At the r²SCAN+rVV10//rev-vdW-DF2 level, the reaction 6 Zn(C2H5)2(g) + 2 MoOF4(g) → Mo(s) + MoO2F2(g) + 6 Zn(C2H5)F(g) + 3 C2H4(g) + 3 C2H6(g) (remark: this method missed its lab check, putting depositions too far uphill) shows a reaction energy (electronic) of -0.21 eV, a ΔrG at 200 °C, pi = 1 bar for every gas of -3.75 eV, a ΔrG at 300 °C, pi = 1 bar for every gas of -4.44 eV and a ΔrG at 400 °C, pi = 1 bar for every gas of -5.12 eV.
According to r²SCAN+rVV10//rev-vdW-DF2, the reaction of RuCl₄ gas with 4 SiH(CH₃)₃ gas to form solid ruthenium, 4 SiCl(CH₃)₃(g) and 2 H₂(g) (remark: this method missed its lab check, putting depositions too far uphill) has a reaction energy (electronic) of -6.16 eV, a ΔrG at 200 °C, pi = 1 bar for every gas of -6.49 eV, a ΔrG at 300 °C, pi = 1 bar for every gas of -6.55 eV and a ΔrG at 400 °C, pi = 1 bar for every gas of -6.62 eV.
At the RPBE//rev-vdW-DF2 level, the reaction Rh(C2H4)2Cp(g) + 9/2 N2H4(g) → Rh(s) + 9 HCN(g) + 11 H2(g) (remark: this method missed its lab check, putting depositions too far uphill) shows a reaction energy (electronic) of 8.39 eV, a ΔrG at 200 °C, pi = 1 bar for every gas of -4.10 eV, a ΔrG at 300 °C, pi = 1 bar for every gas of -6.10 eV and a ΔrG at 400 °C, pi = 1 bar for every gas of -8.12 eV.
At the r²SCAN+rVV10//rev-vdW-DF2 level, the reaction Mo(C6H6)2(g) + Si2Cl6(g) + 3 H2(g) → MoSi2(s) + 2 C6H6(g) + 6 HCl(g) (remark: this method missed its lab check, putting depositions too far uphill) shows a reaction energy (electronic) of 1.60 eV, a ΔrG at 200 °C, pi = 1 bar for every gas of -0.58 eV, a ΔrG at 300 °C, pi = 1 bar for every gas of -1.03 eV and a ΔrG at 400 °C, pi = 1 bar for every gas of -1.48 eV.
At the RPBE//rev-vdW-DF2 level, the reaction RuH₂(PF₃)₄(gas) + 6 Al(C₂H₅)₃(gas) ⟶ RuAl₆(solid) + 4 PF₃(gas) + 18 C₂H₄(gas) + 10 H₂(gas) (remark: this method missed its lab check, putting depositions too far uphill) shows a reaction energy (electronic) of 13.34 eV, a ΔrG at 200 °C, pi = 1 bar for every gas of -5.07 eV, a ΔrG at 300 °C, pi = 1 bar for every gas of -8.32 eV and a ΔrG at 400 °C, pi = 1 bar for every gas of -11.54 eV.
At the rev-vdW-DF2 level, the reaction Ni(tmeda)Cl2(g) + 2/3 Si3H8(g) → NiSi(s) + tmeda(g) + SiCl2(g) + 8/3 H2(g) (tmeda: tetramethylethylenediamine) (remark: this method missed its lab check, putting depositions too far uphill) shows a reaction energy (electronic) of -0.87 eV, a ΔrG at 200 °C, pi = 1 bar for every gas of -2.99 eV, a ΔrG at 300 °C, pi = 1 bar for every gas of -3.37 eV and a ΔrG at 400 °C, pi = 1 bar for every gas of -3.76 eV.
According to optB88-vdW//rev-vdW-DF2, the reaction Ni(iPr-amd)2(g) + Si2H6(g) → NiSi2(s) + 2 CH3CH(CH3)NC(CH3)NC(CH3)CH3(g) + 4 H2(g) (iPr-amd: N,N'-diisopropylacetamidinate) (remark: this method missed its lab check, putting depositions too far uphill) has a reaction energy (electronic) of -0.37 eV, a ΔrG at 200 °C, pi = 1 bar for every gas of -3.38 eV, a ΔrG at 300 °C, pi = 1 bar for every gas of -3.92 eV and a ΔrG at 400 °C, pi = 1 bar for every gas of -4.46 eV.
At the RPBE//rev-vdW-DF2 level, the reaction 17 CuAl2(s) + Cu(acac)2(g) → 4/3 Al2O3(s) + 10/3 Al4C3(s) + 18 CuAl(s) + 7 H2(g) (acac: acetylacetonate) (remark: this method missed its lab check, putting depositions too far uphill) shows a reaction energy (electronic) of -11.14 eV, a ΔrG at 200 °C, pi = 1 bar for every gas of -14.36 eV, a ΔrG at 300 °C, pi = 1 bar for every gas of -14.67 eV and a ΔrG at 400 °C, pi = 1 bar for every gas of -14.99 eV.